Simulation summary

compound & case & functional & remark & harmonic free energy of adsorption at 10 Pa (200 °C) [eV] & harmonic free energy of adsorption at 10 Pa (300 °C) [eV] & harmonic free energy of adsorption at 10 Pa (400 °C) [eV] \\
\hline
HCHO on Si-terminated h-MoSi$_2$(10-11) & - & r²SCAN+rVV10//rev-vdW-DF2 & the same calculation in rev-vdW-DF2 missed its lab check on binding energies & -0.88 & -0.62 & -0.37 \\
AlH$_3$(N(CH$_3$)$_3$) adsorbed on the Mo (110) facet & - & RPBE//rev-vdW-DF2 & the same calculation in rev-vdW-DF2 missed its lab check on binding energies; some starts fell apart, so it may be short-lived & -1.26 & -0.99 & -0.73 \\
cyclo[C(CHCH3)CHCHCHCH] adsorbed on Al-terminated RuAl(100) & - & optB88-vdW//rev-vdW-DF2 & the same calculation in rev-vdW-DF2 missed its lab check on binding energies & -1.27 & -0.98 & -0.69 \\
H$_2$O surface species on an Al$_3$Ti(110) slab with aluminum termination & - & r²SCAN+rVV10//rev-vdW-DF2 & the same calculation in rev-vdW-DF2 missed its lab check on binding energies & 0.47 & 0.68 & 0.89 \\
SiH$_3$F(ads) on IrSi(011) (b < a < c setting) with outermost Si layer & - & optB88-vdW//rev-vdW-DF2 & the same calculation in rev-vdW-DF2 missed its lab check on binding energies; some starts fell apart, so it may be short-lived & 0.75 & 0.96 & 1.17 \\
SiHCl$_3$ surface species on a Mo$_3$Si(110) slab with silicon termination & - & r²SCAN+rVV10//rev-vdW-DF2 & the same calculation in rev-vdW-DF2 missed its lab check on binding energies & 0.66 & 0.90 & 1.13 \\
HCl surface species on a CoSi$_2$(111) slab with silicon termination & - & r²SCAN+rVV10//rev-vdW-DF2 & the same calculation in rev-vdW-DF2 missed its lab check on binding energies & 0.74 & 0.93 & 1.12 \\
BCl3 adsorbed on W(110) & - & rev-vdW-DF2 & this method missed its lab check on binding energies & -0.84 & -0.58 & -0.33 \\
Cu(hfac)(cod) adsorbed on Al-terminated θ-CuAl2(001) & cod: 1,5-cyclooctadiene, hfac: hexafluoroacetylacetonate & rev-vdW-DF2 & this method missed its lab check on binding energies; a bond is so stretched that an adsorbate may be little more than its pieces; some starts fell apart, so it may be short-lived & -1.62 & -1.31 & -1.00 \\
cyclo-C(CH$_2$CH$_3$)CH$_2$CH$_2$CH$_2$CH$_2$CH adsorbed on Ru(10-15) & - & r²SCAN+rVV10//rev-vdW-DF2 & the same calculation in rev-vdW-DF2 missed its lab check on binding energies & -1.23 & -0.94 & -0.65 \\
HCHO adsorbate on Ir(211) & - & RPBE//rev-vdW-DF2 & the same calculation in rev-vdW-DF2 missed its lab check on binding energies & 0.08 & 0.34 & 0.59 \\
1,3-CHD/Rh(111) & chd: 1,3-cyclohexadiene & rev-vdW-DF2 & this method missed its lab check on binding energies & -1.04 & -0.76 & -0.47 \\
CO surface species on a NiSi$_2$(111) slab with silicon termination & - & r²SCAN+rVV10//rev-vdW-DF2 & the same calculation in rev-vdW-DF2 missed its lab check on binding energies & 0.79 & 1.01 & 1.23 \\
atomic F adsorbed on Si-terminated tetragonal WSi2(112) & - & RPBE//rev-vdW-DF2 & the same calculation in rev-vdW-DF2 missed its lab check on binding energies & -4.24 & -4.03 & -3.82 \\
adsorbed CH$_4$ on Si-terminated C54-TiSi$_2$(111) & - & rev-vdW-DF2 & this method missed its lab check on binding energies & 0.66 & 0.81 & 0.96 \\
H$_2$ adsorption on Si-terminated MnP-type RhSi(011), axes ordered b < a < c & - & optB88-vdW//rev-vdW-DF2 & the same calculation in rev-vdW-DF2 missed its lab check on binding energies & 0.64 & 0.77 & 0.91 \\
AlCl₃ on Al-terminated γ-TiAl(110) & - & r²SCAN+rVV10//rev-vdW-DF2 & the same calculation in rev-vdW-DF2 missed its lab check on binding energies; the slab's lower magnetic state isn't used & -0.87 & -0.62 & -0.37 \\
cyclo[C(CH2CH3)(SiCl3)CHCHCHCH] adsorbed on Ni/Si-terminated NiSi(010) (axes b < a < c) & - & r²SCAN+rVV10//rev-vdW-DF2 & the same calculation in rev-vdW-DF2 missed its lab check on binding energies & -0.93 & -0.60 & -0.28 \\
CH$_3$CHCH$_2$ on Ni-terminated δ-Ni$_2$Si(100), indexed with b < a < c & - & rev-vdW-DF2 & this method missed its lab check on binding energies & -0.10 & 0.15 & 0.40 \\
AlClF$_2$ adsorbate on the Al/Ni-terminated NiAl(110) facet & - & rev-vdW-DF2 & this method missed its lab check on binding energies & -0.58 & -0.31 & -0.05 \\
SiH$_3$Cl surface species on a Mo$_5$Si$_3$(110) slab with silicon termination & - & RPBE//rev-vdW-DF2 & the same calculation in rev-vdW-DF2 missed its lab check on binding energies & 0.64 & 0.89 & 1.14 \\
RuI$_3$ on Ru/Si-terminated RuSi(110) (CsCl prototype) & - & rev-vdW-DF2 & this method missed its lab check on binding energies & -3.92 & -3.60 & -3.29 \\
CH3 adsorbed on Co/Si-terminated CoSi(100) & - & rev-vdW-DF2 & this method missed its lab check on binding energies & -1.03 & -0.78 & -0.53 \\
Al(CH$_3$CH(CH$_2$)CH$_3$)2(Me-amd) on Al/Ir-terminated IrAl(110) & Me-amd: N,N'-dimethylacetamidinate & optB88-vdW//rev-vdW-DF2 & the same calculation in rev-vdW-DF2 missed its lab check on binding energies & -0.66 & -0.30 & 0.06 \\
F(ads) on RhAl(110), Al/Rh-terminated & - & r²SCAN+rVV10//rev-vdW-DF2 & the same calculation in rev-vdW-DF2 missed its lab check on binding energies & -3.61 & -3.41 & -3.22 \\